Within PET-OMat-S (machine-learned potential), LaCoAl4 [Cmcm] is found to have a formation energy per atom of -0.48 eV/atom.
Within PET-OMat-S (machine-learned potential), CaFeSn [P4/nmm] is found to have a formation energy per atom of -0.20 eV/atom.
HfNb2TiO8 [P2/m] was studied in r2SCAN, where its formation energy per atom equals -3.20 eV/atom.
Cu2ZnSiO4 [C2/m] was studied in MACE-MPA-0 (machine-learned potential), where its formation energy per atom equals -1.56 eV/atom.
Within PBEsol, TaCo3Al2 [P4/mmm] is found to have a formation energy per atom of -0.49 eV/atom.
Na4TeO5 [I4] was studied in MACE-MPA-0 (machine-learned potential), where its formation energy per atom equals -1.64 eV/atom.
Nb2CoSb [P21/m] was studied in LDA (remark: doubtful: it includes the strain energy of another functional's geometry), where its formation energy per atom equals -0.14 eV/atom.
Within PBEsol, MgSn2HgSe4 [Imma] (Imma order with 62% unlike pairs) is found to have a formation energy per atom of -0.53 eV/atom.
CdNbO3 [R-3] was studied in PBEsol, where its formation energy per atom equals -2.05 eV/atom.
Within HSE06, Sc2GeSe4 [P-1] is found to have a formation energy per atom of -1.40 eV/atom.
Cs2PbF2Br4 [I4/mmm] was studied in PBEsol, where its formation energy per atom equals -1.64 eV/atom.
Within RPA@r2SCAN, LiSc2CSn [P4/mmm] is found to have a formation energy per atom of -0.54 eV/atom.
Within PBEsol, Lu2HfN2S2 [I4/mmm] is found to have a formation energy per atom of -1.73 eV/atom.
LiF5 [I41/amd] was studied in r2SCAN, where its formation energy per atom equals -0.85 eV/atom.
Within HSE06, Ag2LaSbTe3S [Pm] is found to have a formation energy per atom of -0.70 eV/atom.
chalcopyrite ZnSnN2 [I-42d] was studied in vdW-DF-C09, where its formation energy per atom equals -0.26 eV/atom.
Within AM05, La3RhTe2 [I4/mmm] (remark: doubtful: it includes the strain energy of another functional's geometry) is found to have a formation energy per atom of -1.17 eV/atom.
Within SevenNet-l3i5 (machine-learned potential), MoHf2Se3Te3 [P3m1] (remark: doubtful: it includes the strain energy of another functional's geometry) is found to have a formation energy per atom of -0.87 eV/atom.
ScGe3S6H3 [R3m] was studied in LDA (remark: doubtful: it includes the strain energy of another functional's geometry), where its formation energy per atom equals -0.26 eV/atom.
Mn2SnAl [P4/mmm] was studied in HSE06 (remark: doubtful: it includes the strain energy of another functional's geometry), where its formation energy per atom equals 0.30 eV/atom.
MnPt9Au2 [P4/mmm] was studied in LDA, where its formation energy per atom equals -0.03 eV/atom.
Within MACE-MPA-0 (machine-learned potential), Y3TiAl2O9 [P-3m1] is found to have a formation energy per atom of -3.28 eV/atom.
Within r2SCAN, BaCaRh4In2 [P2/m] is found to have a formation energy per atom of -0.38 eV/atom.
Within r2SCAN+D3(BJ), WTa2S4Se2 [P3m1] is found to have a formation energy per atom of -1.04 eV/atom.